intermetallic Cu₂NiAl₃ (P4/mmm) by PET-OMat-S (machine-learned potential) -> compression modulus 132 GPa
intermetallic NbWMn₂ (P4/mmm), ordered, space group P4/mmm, 67% unlike pairs by GGA-PBEsol -> compression modulus 277 GPa
Ti₂TaC (titanium tantalum carbide) (P6₃/mmc) by PET-OMat-S (machine-learned potential) (remark: doubtful: the cell is unstable against strain in DFT) -> compression modulus 157 GPa
intermetallic CrPd₂Zn₆ (C2/m) by MACE-MPA-0 (machine-learned potential) -> compression modulus 95 GPa
ordered Cd₀.₅Hg₀.₅Se₀.₂₅Te₀.₇₅ (Fmm2) by PET-OMAD-S (machine-learned potential) -> compression modulus 43 GPa
half-Heusler PtSnTi (F4̄3m) by MACE-MPA-0 (machine-learned potential) -> compression modulus 132 GPa
intermetallic MnFe₄Pd₂Ni (P4/mmm) by PET-OMat-S (machine-learned potential) -> compression modulus 182 GPa
ordered Zn₀.₅Cd₀.₅S₀.₅Se₀.₂₅Te₀.₂₅ (Amm2) by PET-OMat-S (machine-learned potential) -> compression modulus 50 GPa
As₃Ga₂In₄Sb₃ (P4̄m2) by GGA-PBEsol -> compression modulus 51 GPa
InGa6N3As4 (R3m) by SevenNet-l3i5 (machine-learned potential) -> compression modulus 73 GPa
InSnSe (R-3m) by SevenNet-l3i5+D3(BJ) (machine-learned potential) -> compression modulus 32 GPa
TiW2Ga3 (Cmmm) by MACE-MPA-0 (machine-learned potential) -> compression modulus 179 GPa